Calculated properties

[non-SCC DFTB (tight binding)] alpha-quartz SiO₂, biaxially strained by +0.75% in the (0001) plane: energy relative to the unstrained structure = 0.325 meV atom⁻¹, half-trace of the in-plane stress tensor (compression negative) = 0.554 GPa
[MACE-MPA-0 (machine-learned potential)] ordered In₀.₄Ga₀.₆P₀.₄As₀.₆ [No. 8], biaxially strained by +0.5% in the (010) plane: energy relative to the unstrained structure = 0.482 meV atom⁻¹, half-trace of the in-plane stress tensor (compression negative) = 0.620 GPa
[GGA-PBE] hafnon (HfSiO₄), +1.12% shear, axes [100] and [001]: energy relative to the unstrained structure = 0.453 meV atom⁻¹, shearing stress = 1.177 GPa
[PET-OMAD-S (machine-learned potential)] Al₂Cr₃TiC₂ [No. 156], uniaxial strain ε = +1.2% along [112̄0]: energy relative to the unstrained structure = 1.290 meV atom⁻¹, tension-positive uniaxial stress = 2.929 GPa
[SevenNet-0+D3(BJ) (machine-learned potential)] 1T-SnSe2 [P-3m1], +3% uniaxial strain along [1-100], other dimensions held: energy relative to the unstrained structure = 5.578 meV atom⁻¹, tension-positive uniaxial stress = 2.304 GPa
[SevenNet-0 (machine-learned potential)] Sn₂Sb₂Se₅ [No. 8], uniaxial strain ε = -1% along [100]: energy relative to the unstrained structure = 0.298 meV atom⁻¹, tension-positive uniaxial stress = -0.330 GPa
[Stillinger-Weber (force field)] ordered Hg₀.₅Zn₀.₅S₀.₅Se₀.₅ [No. 156], biaxially strained by +0.8% in the (0001) plane: energy relative to the unstrained structure = 1.125 meV atom⁻¹, half-trace of the in-plane stress tensor (compression negative) = 0.945 GPa
[MACE-MPA-0+D3(BJ) (machine-learned potential)] BiSb₃Se₂Te₃S [No. 8], +2.4% shear, axes [010] and [100]: energy relative to the unstrained structure = 1.083 meV atom⁻¹, shearing stress = 0.487 GPa
[SevenNet-0 (machine-learned potential)] BO2N, sheet, +1% uniaxial strain in its plane, at right angles to a shortest lattice vector, other dimensions held: energy relative to the unstrained structure = 0.583 meV atom⁻¹, 2D uniaxial stress σ (positive in tension) = 1.069 N/m
[MACE-MPA-0 (machine-learned potential)] monoclinic WP₂, +3% shear, axes [010] and [001]: energy relative to the unstrained structure = 4.293 meV atom⁻¹, shearing stress = 3.069 GPa
[PET-OMat-S (machine-learned potential)] GaB₅N₅P [No. 156], biaxially strained by +1.2% in the (0001) plane: energy relative to the unstrained structure = 3.692 meV atom⁻¹, half-trace of the in-plane stress tensor (compression negative) = 6.169 GPa
[rev-vdW-DF2] ordered Sn₀.₅Ge₀.₅Sb₂Te₄ [No. 10], uniaxial [100] strain of +1.5%, laterally clamped: energy relative to the unstrained structure = 1.644 meV atom⁻¹, tension-positive uniaxial stress = 1.101 GPa
[GGA-PBEsol] Sb₂Te₂Se, free-standing 2D crystal, biaxial strain ε∥ = +1%: energy relative to the unstrained structure = 0.779 meV atom⁻¹, average in-plane stress (tensile positive) = 0.336 N/m
[PBEsol+D3] CdHgSTe [P3m1], +1% uniaxial strain along [0001], other dimensions held: energy relative to the unstrained structure = 0.763 meV atom⁻¹, tension-positive uniaxial stress = 0.839 GPa
[MACE-MPA-0 (machine-learned potential)] Be₂Ge [No. 225], (110)-plane biaxial strain: +2.25%, cell clamped out of plane: energy relative to the unstrained structure = 8.991 meV atom⁻¹, half-trace of the in-plane stress tensor (compression negative) = 4.746 GPa
[SevenNet-l3i5 (machine-learned potential)] KCsHCl [No. 99], uniaxial strain ε = +1.2% along [001]: energy relative to the unstrained structure = 0.264 meV atom⁻¹, tension-positive uniaxial stress = 0.203 GPa